Computed values

formula	system	theory	remark	quadrupole coupling C_Q of ¹¹⁵In [MHz]
amorphous InGaZnO₄ (a-InGaZnO₄)	In atom (bonded to 6 O; 3.49 Å from the defect) at an O vacancy holding one H (charge +1; as H on metal; the missing O was bonded to 1 In, 1 Ga and 2 Zn; nearest metals Ga at 1.9 Å, In at 2.3 Å, Zn at 2.6 Å, Zn at 3.1 Å and In at 3.6 Å)	HSE06 on r²SCAN geometries	such values missed their lab check, which had only other elements; a learned potential made the glass; includes a lasting rearrangement of the glass	-185